Compound	Space group	Case	Theory	Remark	Work function [eV]
CrAl3	-	(0001)-oriented film, ~9 Å thick, outermost Al replaced by In	HSE06	doubtful	3.9
Hf2CoSi2	C2/m	(010) surface, 7.7 Å film	PBEsol	-	4.4
Co2Se3	R-3c	(0001) surface, 5.2 Å film	PBEsol+SOC	-	5.3
Ni3AsS	-	(010)-oriented film, around 13 Å in thickness, indices relative to the ordered structure's axes	r2SCAN	-	4.8
Zr4NS	-	(110)-oriented film, thickness ≈ 8 Å, indexed as {100} in the underlying tetragonal cell, Se substituted for the outermost S	r2SCAN	-	3.0
Sr6RhSb2	-	(10-10)-oriented film, approximately 8 Å thick, indexed in the ordered unit cell, with Ca on the outermost Sr sites	r2SCAN	-	2.8
PbPo	Fm-3m	(110) surface, 7.0 Å film	PBEsol	-	4.4
tetragonal Y2Zn2Al	P4/mbm	(100) surface, thickness t = 6.9 Å	r2SCAN	-	2.9
triclinic BaIrO5	P-1	(001) surface, thickness t = 13.2 Å	PBEsol	-	4.8
tetragonal Sr2TcO4	I4/mmm	(001) surface, thickness t = 6.4 Å	HLE17	doubtful: the run may have ended in a false, metastable or unconverged electronic or spin state	3.2
orthorhombic Mg2LaPd	Cmcm	(100) surface, thickness t = 10.7 Å	HSE06	-	3.2
orthorhombic Ti5Ru6Sb	Immm	(001) surface, thickness t = 19.6 Å	r2SCAN+SOC	-	4.7